compound; space group; system; theory; result
Zn6Se5S; #157; -; GGA-PBEsol; "longitudinal sound velocity vl (polycrystalline) 4.506 km/s; polycrystalline shear wave velocity 2.364 km/s; ΘD (elastic) 281.8 K"
CaMg2N2 (calcium magnesium nitride); #164; uniaxial strain ε = -1.5% along [0001]; BLYP; "E_strained − E_unstrained 1.522 meV per atom; uniaxial tensile stress (negative in compression) -2.296 GPa"